DFT results

| Crystal | Case | Method | Remark | Result |
|---|---|---|---|---|
| surface step NH₃* + Cl* → NH₂* + HCl* on the (0001) face of cobalt | - | RPBE//rev-vdW-DF2 | not checked against measurements | energy of reaction with all species adsorbed separately 1.70 eV |
| otherwise H-covered 4H-SiC(000-1) | reaction C2H5* → H* + C2H4(g) (β-hydride elimination; the group's β H atom goes to the C atom that bore the alkyl) at two neighbouring top atoms (C-C2H5 and C-H), 0.98 nm² cell | ωB97M-V//r2SCAN+rVV10 with a CCSD(T) cluster correction | not checked against measurements | energy change of reaction, final state = separated products 0.88 eV; reaction energy with products still adsorbed 0.69 eV; desorption energy E_des (gaseous product) 0.20 eV |